Simulation summary

compound & symmetry & case & method & remark & result \\
\hline
gas-phase reaction MgCpEt → MgCp + Et & - & - & a collision-limit estimate on ωB97M-V//PBE0-D3(BJ) & not checked against measurements & log10 k$_{∞}$ (s⁻¹), upper bound, 200 °C -9.3; log10 k$_{∞}$ (s⁻¹), upper bound, 300 °C -4.5; log10 k$_{∞}$ (s⁻¹), upper bound, 400 °C -1.1 \\
amorphous Si3N4 with 4.3 NH2 and 4.3 NH per nm² & - & reaction N-H* + Hf(OtBu)4 → N-Hf(OtBu)3* + tBuOH (Hf(OtBu)4 = tetrakis(tert-butoxo)hafnium), 2.33 nm² cell & r²SCAN+rVV10 & one patch of a glass that a learned potential made; the slab has a lower form & transition-state Bader charge of the reacting N atom -1.74 e; transition-state Bader charge of the reacting H atom 0.54 e; transition-state Bader charge of the reacting Hf atom 2.68 e; transition-state Bader charge of the reacting O atom -1.22 e \\
F atom transfer from adsorbed AlCl2F to the Al-terminated Al3Ta(110) surface, leaving AlCl2* & - & - & harmonic transition-state theory on r²SCAN+rVV10//rev-vdW-DF2 & the same calculation in rev-vdW-DF2 missed its lab check on barriers & log10(k$_{1}$/s⁻¹), forward step, T = 200 °C 4.8; log10(k$_{1}$/s⁻¹), forward step, T = 300 °C 6.4; log10(k$_{1}$/s⁻¹), forward step, T = 400 °C 7.4; common logarithm of the rate constant of the back reaction in s⁻¹ per site, at 300 °C and unit coverages 13.0; log10 of the reaction probability per gas-surface collision at 300 °C 0.0 \\
amorphous In-Zn oxide (In:Zn = 1:3) & - & O atom (neighbours Zn at 1.86 Å (which has 4 O), Zn at 1.88 Å (3 O), Zn at 1.94 Å (4 O); 3.07 Å from the defect) at an O vacancy (charge +1; the missing O was bonded to 4 Zn; nearest metals Zn at 1.7 Å, Zn at 2.0 Å, Zn at 2.4 Å, Zn at 2.5 Å and Zn at 3.4 Å) & HSE06 on r²SCAN geometries & a learned potential made the glass; this form is never the stable one in HSE06 & s-projected atomic spin population (PAW sphere) 0.006 electrons; p-electron spin moment of the atom within its PAW sphere 0.055 electrons \\
amorphous InGaZnO$_{4}$ generated with a cooling rate of 3 K/ps & - & Ga atom (with a share of the trapped electrons; neighbours O at 1.84, 1.89 and 1.90 Å; nearest metal In at 2.60 Å; 2.03 Å from the defect) at an O vacancy holding one H (charge -1; as H on metal; the missing O was bonded to 1 Ga and 3 Zn; nearest metals Zn at 2.0 Å, Ga at 2.0 Å, In at 2.1 Å, Zn at 2.8 Å and Ga at 2.9 Å) & r²SCAN ΔSCF & not checked against measurements; a learned potential made the glass; metals trap two of the electrons, and in HSE06 such forms are almost never as stable as charge +1; without the cell's charged background, about 0.2 eV higher per unit of positive charge & Ga 2p BE shift vs. mean Ga BE of the defect-free film -0.67 eV \\
In-Ga-Zn oxide (amorphous, 2:1:2 metal atomic ratio) & - & O atom (bonded to 1 In, 1 Ga and 1 Zn; 2.56 Å from the defect) at an O vacancy (charge +2; the missing O was bonded to 2 In and 1 Zn; nearest metals In at 2.1 Å, In at 2.4 Å, Zn at 2.7 Å, Ga at 3.1 Å and Zn at 3.4 Å) & r²SCAN & such values missed their lab check; a learned potential made the glass; the sign means little, as η is near 1 & ¹⁷O quadrupole coupling C_Q (eQV_zz/h) 5.35 MHz; electric field gradient asymmetry parameter 0.99 \\
ZrSiO4 & I41/amd & vacancy of O next to a vacancy of O, in its lowest form at each charge & HSE06 & its two charges lie on unlike sites or axes; not checked against measurements & (4+/+) defect level above the top of the valence band 3.40 eV \\
the gas-phase ion-pair formation e⁻ + SOBr2 → SOBr⁺ + Br⁻ + e⁻ & - & - & PBE0-D3(BJ)//ωB97X-D3(BJ) & not checked against measurements & minimum energy thermochemically required for the reaction at 0 K 7.88 eV \\
the gas-phase dissociation SbFBr2 → SbFBr + Br & - & - & B2GP-PLYP-D3(BJ)//ωB97X-D3(BJ) & not checked against measurements & bond dissociation energy at 0 K 2.87 eV \\
two-atom system of uncharged Na and Tc in free space & - & lowest unrestricted SCF solution located & scalar-relativistic r²SCAN & - & net number of unpaired electrons at 1.4 Å 2; net number of unpaired electrons at 1.5 Å 2; net number of unpaired electrons at 1.8 Å 4; net number of unpaired electrons at 2 Å 4; net number of unpaired electrons at 2.2 Å 4; net number of unpaired electrons at 2.4 Å 4 \\
Co1 Si1 & P2$_{1}$3 & free-standing (110) nanofilm (thickness 1.24 nm), 24 atomic layers thick, Si termination on both surfaces, each cut 0.58 Å above the underlying Co/Si plane & RPBE on rescaled r²SCAN geometries & this method missed its lab check on elements' work functions & WF 4.90 eV \\
IrAl & Pm-3m & P trapped at a vacancy of Ir, P next to 8 Al and 6 Ir, including the vacancy's formation, P taken from P2 gas, removed Ir referred to the pure element & RPBE on rescaled r²SCAN geometries & not checked against measurements; the real crystal is probably full of vacancies, unlike this ideal one & E$_{sol}$ (no ZPE) 2.46 eV; ΔE$_{sol}$ (with r2SCAN ZPE correction) 2.48 eV \\